DFT results

double perovskite SmSr<sub>2</sub>SbO<sub>6</sub>, vanadium substitutional on Sb
functional: r²SCAN with HSE06 band edges
remark: further charges may be stable
luminescence band width at 300 K for capture of a hole by the defect with charge -1: 0.63 eV

Sr<sub>4</sub>SeS<sub>3</sub> (C2/m), native S interstitial (S<sub>i</sub>)
functional: r²SCAN+rVV10 with HSE06 band edges
luminescence band width at 300 K for capture of a hole by the defect with charge -2: 0.56 eV

BiSrO<sub>2</sub>Br (Cmcm), N substitutional on O (N<sub>O</sub>)
functional: r²SCAN with HSE06 band edges
FWHM at 300 K of the luminescence from electron capture by a centre of charge 0: 0.52 eV

Au<sub>2</sub>Sr<sub>4</sub>BaO<sub>8</sub> (I4/mmm), Li substitutional on Sr (Li<sub>Sr</sub>)
functional: r²SCAN with HSE06 band edges
remark: further charges may be stable
FWHM at 300 K of the luminescence from electron capture by a centre of charge 0: 0.52 eV